First-principles data

CuGaSi2As4 (Pc), (010) surface
functional: r2SCAN
E_surf: 0.67 J m⁻²

Ca4LaBiTa2O12 (R3)
functional: r2SCAN
incompressibility: 119 GPa

BeSi2O5 (Aem2), temperature: 300
functional: Boltzmann equation in PET-MAD, on a structure that the potential relaxed and DFT didn't
κ_C/(κ_P + κ_C) at 300 K (phonon BTE, ML potential): 4.75 %
fractional four-phonon scattering rate Γ_4/Γ_tot of heat-carrying phonons at 300 K from the Boltzmann transport equation (BTE) using an ML interatomic potential: 23.6 %
Λ_50 at 300 K (phonon BTE, MLIP): 35.4 nm
lattice thermal conductivity along the a axis at 300 K from the Boltzmann transport equation with a machine learning interatomic potential: 7.76 W/(m K)
lattice thermal conductivity κ_b at 300 K from BTE calculations with an ML potential: 11.25 W/(m K)
c-axis lattice thermal conductivity at 300 K from the Boltzmann transport equation with a machine-learned potential: 11.98 W/(m K)

Hf6WO6N6 (R-3)
functional: HSE06
calculated E_g: 2.72 eV

Mn3Nb6O11 (P-3m1)
functional: r2SCAN+U
volume per atom: 12.3 Å^3/atom

HfAl2Si (I4/mmm)
functional: r2SCAN
√⟨v_F²⟩: 6.92 10⁵ m/s
unscreened plasma frequency along a: 5.02 eV
plasma frequency for light polarized along b: 5.02 eV
c-axis plasma frequency: 5.78 eV

rutile SnO2, temperature: 300
functional: Boltzmann equation in r2SCAN
average lattice thermal conductivity at 300 K (r2SCAN): 46.1 W/(m K)
κ_lat along the lowest-conductivity axis (T = 300 K, BTE, r²SCAN): 39.26 W/(m K)
κ_ph anisotropy ratio (max/min, 300 K, r2SCAN-BTE): 1.52
r2SCAN Boltzmann-equation mean phonon linewidth relative to frequency at 300 K: 0.67 %
off-diagonal fraction κ_OD/κ_L at 300 K (BTE, r2SCAN): 0.33 %
experimental value: thermal conductivity 0.311 W/(cm K) (ceramic, 315 K, 98 wt% SnO2, bulk density 6.5 g/cm3)

Zn13Sb10 (C2)
functional: HSE06
calculated minimum direct band gap: 0.83 eV

spinel Zr3N4
functional: r2SCANh
calculated minimum direct band gap: 1.77 eV
density: 5.77 g cm⁻³
energy above the convex hull of competing phases: 44 meV per atom
experimental value: Zr3N4 (cubic Th3P4 type, I-43d): band gap 1.6 eV (direct; spectroscopy combined with theory, soft X-ray spectroscopy); Zr3N4 (phase not stated): density 5.9 g/cm³

Hf3Ti2SnB8 (P-6m2)
functional: r2SCAN
energy above the convex hull of competing phases: 20 meV per atom
density of states at the Fermi level: 0.15 per eV per atom

Li3UF6 (Cmcm)
functional: HSE06
calculated minimum direct band gap: 3.26 eV
density: 5.79 g cm⁻³

BaWSiN4 (P63), temperature: 300
functional: Boltzmann equation in r2SCAN
BTE-calculated mean phonon thermal conductivity κ_ph at 300 K using the r²SCAN functional: 1.75 W/(m K)
κ_lat along the lowest-conductivity axis (T = 300 K, BTE, r²SCAN): 1.18 W/(m K)
κ_ph anisotropy ratio (max/min, 300 K, r2SCAN-BTE): 2.47
mean fractional phonon linewidth ⟨Γ/ω⟩ at T = 300 K from r²SCAN: 6.9 %
off-diagonal fraction κ_OD/κ_L at 300 K (BTE, r2SCAN): 30.97 %